DFT results

formula; system; theory; remark; result
amorphous SiO2 film surface with an areal OH density of 4.1/nm²; "(cyclopentadienyl)trimethoxohafnium adsorbed on a full inhibitor layer of bis(dimethylamino)dimethylsilane (bound by SiMe2(NMe2)2 + H* → SiC4H12N* + C2H7N; 2.1 per nm²), less one molecule per cell,, supercell area of 1.45 nm²"; transition-state theory on r2SCAN+rVV10; "not checked against measurements; one patch of a glass that a learned potential made; the reference layer relaxed to a lower form; the slab has a lower form; with estimated vibrations"; "activation energy for molecular desorption from the Arrhenius equation at 250 °C 0.77 eV; log10 of the pre-exponential factor for molecular desorption in s⁻¹ at 250 °C 18.3; lg(k_des/s⁻¹), molecular desorption, T = 150 °C 9.1; lg(k_des/s⁻¹), molecular desorption, T = 250 °C 10.9; lg(k_des/s⁻¹), molecular desorption, T = 350 °C 12.1"
clean TiN(100); "(benzene)(1,3-cyclohexadiene)ruthenium adsorbed on a full inhibitor layer of bis(dimethylamino)dimethylsilane (bound by SiMe2(NMe2)2 → SiC4H12N* + C2H6N*; 1.1 per nm²), less one molecule per cell,, supercell area of 1.78 nm²"; transition-state theory on r2SCAN+rVV10; "not checked against measurements; with estimated vibrations"; "activation energy for molecular desorption from the Arrhenius equation at 250 °C 0.86 eV; log10 of the pre-exponential factor for molecular desorption in s⁻¹ at 250 °C 17.9; lg(k_des/s⁻¹), molecular desorption, T = 150 °C 7.7; lg(k_des/s⁻¹), molecular desorption, T = 250 °C 9.7; lg(k_des/s⁻¹), molecular desorption, T = 350 °C 11.0"
amorphous Si3N4 with 4.3 NH2 and 4.3 NH per 100 Å² of surface; "tetrakis(dimethylamido)hafnium adsorbed on a full inhibitor layer of pivalic acid (bound by tBuCOOH + NH2* → C5H9O2* + NH3; 3.4 per nm²), less one molecule per cell,, supercell area of 1.16 nm²"; transition-state theory on ωB97M-V//r2SCAN+rVV10; "not checked against measurements; one patch of a glass that a learned potential made; the slab has a lower form; with estimated vibrations"; "activation energy for molecular desorption from the Arrhenius equation at 250 °C 0.72 eV; lg(k_des/s⁻¹), molecular desorption, T = 150 °C 10.4; lg(k_des/s⁻¹), molecular desorption, T = 250 °C 12.1"
clean W(110); tetrakis(dimethylamido)zirconium adsorbed, supercell area of 1.13 nm²; transition-state theory on rev-vdW-DF2//r2SCAN+rVV10; this method missed its lab check on desorption; "activation energy for molecular desorption from the Arrhenius equation at 250 °C 3.55 eV; lg(k_des/s⁻¹), molecular desorption, T = 150 °C -18.1; lg(k_des/s⁻¹), molecular desorption, T = 250 °C -10.0; lg(k_des/s⁻¹), molecular desorption, T = 350 °C -4.5; lg(k_des/s⁻¹), molecular desorption, T = 450 °C -0.6"
clean Ru(0001); "dichlorobis(cyclopentadienyl)hafnium adsorbed on a full inhibitor layer of (dimethylamino)trimethylsilane (bound by SiMe3(NMe2) → SiC5H14N* + ½ H2; 1.9 per nm²), less one molecule per cell,, supercell area of 1.57 nm²"; transition-state theory on optB88-vdW//r2SCAN+rVV10; "not checked against measurements; with estimated vibrations"; "activation energy for molecular desorption from the Arrhenius equation at 250 °C 1.56 eV; lg(k_des/s⁻¹), molecular desorption, T = 150 °C 0.5; lg(k_des/s⁻¹), molecular desorption, T = 250 °C 4.1; lg(k_des/s⁻¹), molecular desorption, T = 350 °C 6.5"
amorphous HfO2 film surface with an areal OH density of 6.7/nm²; "(cyclopentadienyl)tris(dimethylamido)hafnium adsorbed on a full inhibitor layer of trimethoxy(propyl)silane (bound by Si(nPr)(OMe)3 + H* → SiC5H13O2* + CH4O; 2.5 per nm²), less one molecule per cell,, supercell area of 1.19 nm²"; transition-state theory on rev-vdW-DF2//r2SCAN+rVV10; "not checked against measurements; one patch of a glass that a learned potential made; with estimated vibrations"; "activation energy for molecular desorption from the Arrhenius equation at 250 °C 0.81 eV; lg(k_des/s⁻¹), molecular desorption, T = 150 °C 9.4; lg(k_des/s⁻¹), molecular desorption, T = 250 °C 11.3; lg(k_des/s⁻¹), molecular desorption, T = 350 °C 12.5"
clean Mo(110); "HfCl4 adsorbed on a full inhibitor layer of trimethoxy(propyl)silane (bound by Si(nPr)(OMe)3 → SiC5H13O2* + CH2O* + ½ H2; 2.0 per nm²), less one molecule per cell,, supercell area of 1.54 nm²"; transition-state theory on rev-vdW-DF2//r2SCAN+rVV10; "not checked against measurements; it binds more strongly between the inhibitors; with estimated vibrations"; "activation energy for molecular desorption from the Arrhenius equation at 250 °C 2.29 eV; lg(k_des/s⁻¹), molecular desorption, T = 150 °C -10.1; lg(k_des/s⁻¹), molecular desorption, T = 250 °C -4.9; lg(k_des/s⁻¹), molecular desorption, T = 350 °C -1.4"
amorphous Al2O3 film surface with an areal OH density of 7.2/nm²; "tetrakis(dimethylamido)hafnium adsorbed on a full inhibitor layer of butylphosphonic acid (bound by BuPO3H2 + OH* → PC4H10O3* + H2O; 5.4 per nm²), less one molecule per cell,, supercell area of 1.11 nm²"; transition-state theory on r2SCAN+rVV10; "not checked against measurements; one patch of a glass that a learned potential made; the reference layer relaxed to a lower form; the slab has a lower form; with estimated vibrations"; "activation energy for molecular desorption from the Arrhenius equation at 250 °C 0.80 eV; log10 of the pre-exponential factor for molecular desorption in s⁻¹ at 250 °C 19.1; lg(k_des/s⁻¹), molecular desorption, T = 150 °C 9.6; lg(k_des/s⁻¹), molecular desorption, T = 250 °C 11.4; lg(k_des/s⁻¹), molecular desorption, T = 350 °C 12.6"